DFT results

amorphous In-Ga oxide (In:Ga = 3:1), O atom (bonded to 2 In and 2 Ga; 3.18 Å from the defect) at interstitial H (charge +1; as a hydroxyl; nearest metals Ga at 2.4 Å, In at 2.6 Å, In at 2.7 Å, In at 3.4 Å and In at 3.6 Å) | LAK on r2SCAN geometries (remark: such values missed their lab check; a learned potential made the glass) | quadrupole coupling C_Q of ¹⁷O: -3.20 MHz
amorphous indium zinc oxide with an atomic In:Zn ratio of 1:2, O atom (bonded to 2 In and 1 Zn at 1.97 to 2.12 Å), defect-free, quenched sample 7 | HSE06 on r2SCAN geometries (remark: such values missed their lab check; a learned potential made the glass) | quadrupole coupling C_Q of ¹⁷O: 4.91 MHz
amorphous indium zinc oxide with an atomic In:Zn ratio of 1:3, O atom (bonded to 2 In and 2 Zn; 2.57 Å from the defect) at an O vacancy holding one H (charge -1; as H on metal; the missing O was bonded to 1 In and 3 Zn; nearest metals In at 1.7 Å, Zn at 1.9 Å, Zn at 2.0 Å, Zn at 2.2 Å and Zn at 3.1 Å) | r²SCAN (remark: such values missed their lab check; a learned potential made the glass; it may ionize in a larger cell; metals trap two of the electrons, and in HSE06 such forms are almost never as stable as charge +1) | quadrupole coupling C_Q of ¹⁷O: 2.95 MHz | field-gradient asymmetry η: 0.40
non-crystalline In–Ga–Zn oxide with [In]:[Ga]:[Zn] = 1:3:2, O atom (bonded to 1 In, 1 Ga and 2 Zn; 3.75 Å from the defect) at an O vacancy with one H 2.6 Å away (charge -1; as H on metal; the missing O was bonded to 1 Ga and 3 Zn; the metals nearest to the vacant site are Ga at 1.5 Å, Zn at 1.7 Å, Zn at 1.8 Å, Zn at 3.0 Å and Ga at 3.3 Å) | r²SCAN (remark: such values missed their lab check; a learned potential made the glass; metals trap two of the electrons, and in HSE06 such forms are almost never as stable as charge +1; the sign means little, as η is near 1) | quadrupole coupling C_Q of ¹⁷O: -1.51 MHz | field-gradient asymmetry η: 0.94
amorphous indium gallium oxide with an atomic In:Ga ratio of 1:5, O atom (bonded to 1 In and 2 Ga; 3.06 Å from the defect) at interstitial H (charge -1; as H on metal; nearest metals Ga at 1.5 Å, Ga at 2.7 Å, Ga at 2.9 Å, In at 3.2 Å and Ga at 3.3 Å) | HSE06 on r2SCAN geometries (remark: such values missed their lab check; a learned potential made the glass; usually not the lowest form at this charge; includes a lasting rearrangement of the glass) | quadrupole coupling C_Q of ¹⁷O: 3.93 MHz
amorphous In-Ga oxide (In:Ga = 1:2), O atom (bonded to 1 In and 2 Ga; 3.98 Å from the defect) at an O vacancy holding two H (charge 0; as two H on metals; the missing O was bonded to 2 In and 1 Ga; nearest metals Ga at 1.9 Å, Ga at 2.7 Å, In at 2.9 Å, Ga at 3.2 Å and In at 3.3 Å) | HSE06 on r2SCAN geometries (remark: such values missed their lab check; a learned potential made the glass) | quadrupole coupling C_Q of ¹⁷O: 6.13 MHz
amorphous indium gallium oxide with an atomic In:Ga ratio of 1:1, O atom (bonded to 2 In and 1 Ga; 3.06 Å from the defect) at interstitial H (charge +1; as a hydroxyl; nearest metals In at 2.5 Å, Ga at 2.7 Å, In at 2.7 Å, In at 2.8 Å and Ga at 2.9 Å) | HSE06 on r2SCAN geometries (remark: such values missed their lab check; a learned potential made the glass) | quadrupole coupling C_Q of ¹⁷O: 5.00 MHz
amorphous Ga-Zn oxide (Ga:Zn = 1:1), O atom (bonded to 1 Ga and 2 Zn at 1.80 to 1.91 Å), defect-free, quenched sample 8 | r²SCAN (remark: such values missed their lab check; a learned potential made the glass) | quadrupole coupling C_Q of ¹⁷O: 5.04 MHz | field-gradient asymmetry η: 0.10
amorphous gallium zinc oxide with an atomic Ga:Zn ratio of 5:1, O atom (bonded to 2 Ga and 1 Zn at 1.84 to 1.92 Å), defect-free, quenched sample 7 | r²SCAN (remark: such values missed their lab check; a learned potential made the glass) | quadrupole coupling C_Q of ¹⁷O: 6.50 MHz | field-gradient asymmetry η: 0.46
non-crystalline In–Ga–Zn oxide with [In]:[Ga]:[Zn] = 2:3:1, O atom (bonded to 1 In and 2 Ga; 3.31 Å from the defect) (the lower in coupling of 2 such) at interstitial H (charge -1; as a hydroxyl; nearest metals Ga at 2.4 Å, Ga at 2.5 Å, In at 2.6 Å, Ga at 2.8 Å and In at 3.2 Å) | r²SCAN (remark: such values missed their lab check; a learned potential made the glass; the structure isn't a minimum in HSE06; metals trap two of the electrons, and in HSE06 such forms are almost never as stable as charge +1) | quadrupole coupling C_Q of ¹⁷O: 5.11 MHz | field-gradient asymmetry η: 0.56
non-crystalline In–Ga–Zn oxide with [In]:[Ga]:[Zn] = 3:1:1, O atom (bonded to 3 In and 1 Zn; to 2 In and 1 Zn without the defect; 3.74 Å from the defect) at interstitial H (charge +1; as a hydroxyl; nearest metals Zn at 2.3 Å, Zn at 2.5 Å, In at 2.6 Å, In at 2.8 Å and In at 2.8 Å) | r²SCAN (remark: such values missed their lab check; a learned potential made the glass; includes a lasting rearrangement of the glass) | quadrupole coupling C_Q of ¹⁷O: 3.91 MHz | field-gradient asymmetry η: 0.06
amorphous gallium zinc oxide with an atomic Ga:Zn ratio of 1:5, O atom (bonded to 1 Ga and 3 Zn; 3.49 Å from the defect) at an O vacancy holding one H (charge -1; as H on metal; the missing O was bonded to 4 Zn; nearest metals Zn at 1.6 Å, Zn at 1.7 Å, Zn at 1.7 Å, Zn at 2.2 Å and Zn at 3.5 Å) | LAK on r2SCAN geometries (remark: such values missed their lab check; a learned potential made the glass; metals trap two of the electrons, and in HSE06 such forms are almost never as stable as charge +1) | quadrupole coupling C_Q of ¹⁷O: -2.73 MHz
amorphous indium zinc oxide with an atomic In:Zn ratio of 1:5, O atom (bonded to 1 In and 3 Zn at 1.93 to 2.29 Å) (the lower in coupling of 2 such), defect-free, quenched sample 3 | r²SCAN (remark: such values missed their lab check; a learned potential made the glass; the sign means little, as η is near 1) | quadrupole coupling C_Q of ¹⁷O: -2.26 MHz | field-gradient asymmetry η: 0.94
amorphous In-Zn oxide (In:Zn = 2:1), O atom (neighbours Zn at 1.91 Å (which has 4 O), Zn at 1.92 Å (4 O), In at 2.09 Å (5 O), Zn at 2.11 Å (5 O); 3.36 Å from the defect) at an O vacancy holding one H (charge -1; as H on metal; the missing O was bonded to 3 In; nearest metals In at 1.9 Å, In at 2.0 Å, In at 2.7 Å, Zn at 3.0 Å and Zn at 3.1 Å) | r²SCAN (remark: such values missed their lab check; a learned potential made the glass; it may ionize in a larger cell; metals trap two of the electrons, and in HSE06 such forms are almost never as stable as charge +1) | quadrupole coupling C_Q of ¹⁷O: 2.69 MHz | field-gradient asymmetry η: 0.41
non-crystalline In–Ga–Zn oxide with [In]:[Ga]:[Zn] = 3:2:1, O atom (bonded to 3 In and 1 Zn at 2.12 to 2.24 Å), defect-free, quenched sample 4 | r²SCAN (remark: such values missed their lab check; a learned potential made the glass) | quadrupole coupling C_Q of ¹⁷O: 3.29 MHz | field-gradient asymmetry η: 0.72
amorphous form of In2O3, O atom (bonded to 3 In; 3.99 Å from the defect) at an O vacancy holding one H (charge +1; as H on metal; the missing O was bonded to 4 In; nearest metals In at 2.0 Å, In at 2.1 Å, In at 2.2 Å, In at 2.9 Å and In at 3.5 Å) | HSE06 on r2SCAN geometries (remark: such values missed their lab check; a learned potential made the glass) | quadrupole coupling C_Q of ¹⁷O: 5.14 MHz
amorphous In-Ga oxide (In:Ga = 2:1), O atom (bonded to 2 In and 2 Ga at 1.92 to 2.52 Å), defect-free, quenched sample 6 | r²SCAN (remark: such values missed their lab check; a learned potential made the glass) | quadrupole coupling C_Q of ¹⁷O: 2.99 MHz | field-gradient asymmetry η: 0.85
non-crystalline In–Ga–Zn oxide with [In]:[Ga]:[Zn] = 1:2:1, O atom (bonded to 1 In, 1 Ga and 1 Zn at 1.80 to 2.07 Å), defect-free, quenched sample 5 | r²SCAN (remark: such values missed their lab check; a learned potential made the glass) | quadrupole coupling C_Q of ¹⁷O: -5.11 MHz | field-gradient asymmetry η: 0.69
non-crystalline In–Ga–Zn oxide with [In]:[Ga]:[Zn] = 4:1:1, O atom (bonded to 3 In; 3.71 Å from the defect) at interstitial H (charge +1; as a hydroxyl; nearest metals Zn at 2.4 Å, Ga at 2.5 Å, In at 2.6 Å, In at 2.8 Å and In at 2.9 Å) | r²SCAN (remark: such values missed their lab check; a learned potential made the glass) | quadrupole coupling C_Q of ¹⁷O: 5.17 MHz | field-gradient asymmetry η: 0.18
non-crystalline In–Ga–Zn oxide with [In]:[Ga]:[Zn] = 5:1:6, O atom (bonded to 2 In and 1 Ga; 2.94 Å from the defect) at an O vacancy (charge +2; the missing O was bonded to 3 In; nearest metals In at 2.1 Å, In at 2.3 Å, In at 2.4 Å, In at 3.0 Å and In at 3.2 Å) | r²SCAN (remark: such values missed their lab check; a learned potential made the glass) | quadrupole coupling C_Q of ¹⁷O: 4.93 MHz | field-gradient asymmetry η: 0.36
non-crystalline In–Ga–Zn oxide with [In]:[Ga]:[Zn] = 2:1:2, O atom (bonded to 1 In, 1 Ga and 1 Zn; 3.03 Å from the defect) at interstitial H (charge +1; as a hydroxyl; nearest metals Ga at 2.4 Å, Zn at 2.4 Å, Ga at 2.9 Å, Zn at 3.0 Å and In at 3.3 Å) | r²SCAN (remark: such values missed their lab check; a learned potential made the glass) | quadrupole coupling C_Q of ¹⁷O: -3.56 MHz | field-gradient asymmetry η: 0.87
amorphous InGaZnO4 with a low mass density of 4.75 g cm⁻³, O atom (bonded to 1 Ga and 3 Zn; to 1 Ga and 2 Zn without the defect; 3.58 Å from the defect) at interstitial H (charge -1; as a hydroxyl; nearest metals Zn at 2.6 Å, Zn at 2.7 Å, In at 3.0 Å, Ga at 3.5 Å and In at 3.8 Å) | r²SCAN (remark: such values missed their lab check; a learned potential made the glass; the structure isn't a minimum in HSE06; metals trap two of the electrons, and in HSE06 such forms are almost never as stable as charge +1; includes a lasting rearrangement of the glass) | quadrupole coupling C_Q of ¹⁷O: -3.41 MHz | field-gradient asymmetry η: 0.59
non-crystalline In–Ga–Zn oxide with [In]:[Ga]:[Zn] = 1:3:6, O atom (bonded to 1 In, 1 Ga and 1 Zn; 3.21 Å from the defect) at an O vacancy holding one H (charge +1; as H on metal; the missing O was bonded to 1 Ga and 2 Zn; nearest metals Zn at 1.8 Å, Ga at 1.8 Å, Ga at 2.8 Å, Zn at 2.9 Å and Zn at 3.4 Å) | HSE06 on r2SCAN geometries (remark: such values missed their lab check; a learned potential made the glass) | quadrupole coupling C_Q of ¹⁷O: 5.14 MHz
amorphous gallium zinc oxide with an atomic Ga:Zn ratio of 1:2, O atom (bonded to 1 Ga and 3 Zn; 3.36 Å from the defect) at interstitial H (charge -1; as a hydroxyl; nearest metals Ga at 2.5 Å, Zn at 2.6 Å, Zn at 2.7 Å, Zn at 2.8 Å and Ga at 2.8 Å) | HSE06 on r2SCAN geometries (remark: such values missed their lab check; a learned potential made the glass; metals trap two of the electrons, and in HSE06 such forms are almost never as stable as charge +1) | quadrupole coupling C_Q of ¹⁷O: 3.32 MHz